Calculated properties

NbIrSi(001) slab (space group Pnma), d_slab = 10.9 Å by DFT (PBEsol) => density of states within about 0.2 eV of the Fermi energy 0.704 states/eV per atom
NiSb2(010) slab (space group Pnnm), d_slab = 12.7 Å by DFT-LDA => density of states within about 0.2 eV of the Fermi energy 0.528 states/eV per atom
TiS2 (space group P-3m1), two-dimensional (2D) nanosheet, 5L by RPBE => density of states within about 0.2 eV of the Fermi energy 0.163 states/eV per atom
K4PtNi(11-20) slab (space group R-3m), d_slab = 10.7 Å by DFT (PBEsol) => density of states within about 0.2 eV of the Fermi energy 0.843 states/eV per atom
Mo4Ag (space group Fmmm) by DFT-LDA => density of states within about 0.2 eV of the Fermi energy 0.636 states/eV per atom
Ca2FeO3Cl (space group P4/nmm), two-dimensional (2D) nanosheet, 2L by r²SCAN+rVV10 => density of states within about 0.2 eV of the Fermi energy 0.107 states/eV per atom, DOS spin polarization near E_F -39.87 %, largest single-site spin moment (m_max) 3.897 μB
ZrTiSi2 (space group Pmn21), (010) surface, 13.4 Å film by DFT (PBEsol) => density of states within about 0.2 eV of the Fermi energy 0.556 states/eV per atom
LaIrSi3(100) slab (space group I4mm), d_slab = 8.5 Å by DFT-LDA => density of states within about 0.2 eV of the Fermi energy 0.483 states/eV per atom